{"compound": "rhombohedral B1 H1 N2 Sr2", "space_group": "R-3m, #166", "method": "PBEsol", "mean electron mass [m_e]": 0.47}
{"compound": "tetragonal C2 Co1 Sc1", "space_group": "P4/nmm, #129", "method": "WC", "density of states within about 0.2 eV of the Fermi level [states/eV per atom]": 0.172}